## Co2BeAl (Fm-3m), (110) surface
learned potential, on a structure that it relaxed and DFT didn't results
COOH adsorption energy from a machine learning potential (structure relaxed with that potential, not DFT): -1.49 eV
HCOO adsorption energy from a machine learning potential (structure relaxed with that potential, not DFT): -1.65 eV
MLIP adsorption energy difference (COOH minus HCOO) on an MLIP-relaxed structure without DFT relaxation: 0.16 eV